Computed values

DFT-HSE06 gives a two-dimensional crystal of GaSe (two monolayers stacked with a 180° twist, selenium over hollow sites) an E_vac − E_CBM of 3.5 eV.